DFT results

According to DFT (PBEsol), Ga3 In2 P4 Sb1 (R3m, rhombohedral) (uniaxially strained by -3% along [112̄0]) has a calculated electronic band gap of 0.00 eV.
At the hybrid DFT (HSE06) level, Sr4MgZn3Ge4 (C2/c) shows a calculated electronic band gap of 0.00 eV.
At the GW (G₀W₀@r2SCAN) level, Cd4 S1 Se2 Te1 (Amm2, orthorhombic) (external pressure of 8 GPa) shows a calculated electronic band gap of 1.31 eV.
In the lab, unstrained ZrO2 (phase not stated) shows a band gap of 5.8 eV. At the hybrid DFT (HSE06) level, polar orthorhombic zirconia (biaxially strained by -1.5% in the (010) plane) shows a calculated electronic band gap of 5.57 eV.
According to r2SCAN+D3(BJ), Pt3 S3 Se2 Te1 (P3m1, trigonal) has a calculated electronic band gap of 0.00 eV.
According to hybrid DFT (HSE06), As3 B4 Sb1 (P4̄3m, cubic) has a calculated electronic band gap of 1.70 eV.
According to GFN1-xTB (tight binding), Pt3 S5 Se1 (R3, rhombohedral) (lattice parameters set to Mo₃S₅Se values) (remark: doubtful: it relaxed to a cell whose proportions differ from the given one's by over 8%) has a calculated electronic band gap of 0.55 eV.
According to DFT (r2SCAN), AgCuF3 (Pm-3m) has a calculated electronic band gap of 0.00 eV.
According to DD-r2SCANH, C₂H₉N₄O₄As (Cc, monoclinic) (external pressure of 1 GPa) has a calculated electronic band gap of 8.50 eV.
At the hybrid DFT (HSE06) level, LuMn2Sn2 (I4/mmm) (-1.5% biaxial strain in the (100) plane) (remark: not the ground state) shows a calculated electronic band gap of 0.00 eV.
At the revTPSS level, beta-cesium tin bromide shows a calculated electronic band gap of 0.72 eV.
According to HSE06+D3, C₁₈H₂₄N₂O₄ (P1̄, triclinic) (external pressure of 1 GPa) has a calculated electronic band gap of 1.65 eV.
At the DFT (r2SCAN) level, Lu1 N2 O1 Ta1 (P4mm, tetragonal) (external pressure of 10 GPa) shows a calculated electronic band gap of 1.33 eV.
At the revPBE0 level, Hg3 S6 Te2 Zn5 (P3m1, trigonal) shows a calculated electronic band gap of 1.30 eV.
At the PBEsol+DMFT level, Fe1 Ni1 Pt2 (P4/mmm, tetragonal) ([110], [001] shear strain component = +6.75%) shows a calculated electronic band gap of 0.00 eV.
At the HSE12s level, Cr1 Rb3 Te4 (I4̄3m, cubic) shows a calculated electronic band gap of 0.00 eV.
At the rVV10 level, C4H4FN3O (P21/c) shows a calculated electronic band gap of 2.88 eV.
When unstrained Cu2ZnGeS4 (wurtz-stannite, Pmn21) is measured, the band gap is 2.25 eV (direct). At the M06 level, copper zinc germanium sulfide (Ama2, orthorhombic) (biaxially strained by -3% in the (001) plane) (remark: doubtful: the result may owe much to the strain of another method's geometry) shows a calculated electronic band gap of 2.16 eV.
At the optPBE-vdW level, Mo4Co3Ni3 (P3m1) shows a calculated electronic band gap of 0.00 eV.
At the hybrid DFT (HSE06) level, B1 Pt4 (R3̄m, rhombohedral) shows a calculated electronic band gap of 0.00 eV.
According to HSE06+D3, Br1 H2 I3 Y2 (P3̄m1, trigonal) (P3̄m1-type order, 5% pairs of dissimilar atoms) has a calculated electronic band gap of 3.83 eV.
At the PBEsol+DMFT level, C1 Co1 La2 Mg1 (P4/mmm, tetragonal) shows a calculated electronic band gap of 0.00 eV.
According to hybrid DFT (HSE06), Ag3 Ni2 Y3 (P6̄2m, hexagonal) has a calculated electronic band gap of 0.00 eV.
According to TASK, Li1 Na1 O2 Zn1 (P3m1, trigonal) (uniaxially strained by -2.4% along [0001]) has a calculated electronic band gap of 3.43 eV.
At the DD-PBE0 level, C₂₀H₁₇ClN₂O₄ (P1, triclinic) (external pressure of 4.5 GPa) shows a calculated electronic band gap of 4.88 eV.
According to DFT (r2SCAN), Au1 La1 Te4 Zn2 (P2/m, monoclinic) has a calculated electronic band gap of 0.00 eV.
At the hybrid DFT (HSE06) level, Se8 Ti1 Zr3 (Imm2, orthorhombic) shows a calculated electronic band gap of 0.50 eV.
At the hybrid DFT (HSE06) level, K3Ag2AuAs2 (P1) shows a calculated electronic band gap of 1.70 eV.
According to PBEsol+D3, gold triiodide (P2₁/c, monoclinic) (remark: doubtful: the gap is so narrow that the bands may be crossed or inverted) has a calculated electronic band gap of 0.10 eV.
According to r2SCAN-L, I2 O1 Se1 (P2₁/c, monoclinic) (external pressure of 1 GPa) has a calculated electronic band gap of 1.23 eV.
According to hybrid DFT (HSE06), Ag2 Mn1 Se4 Si1 (I4̄, tetragonal) (lattice parameters set to Na₂MnSiSe₄ values) has a calculated electronic band gap of 1.52 eV.
According to HISS, Co3 Cu5 Pt4 (P3m1, trigonal) (under uniaxial strain of +1.5% in the [112̄0] direction, other dimensions fixed) has a calculated electronic band gap of 0.00 eV.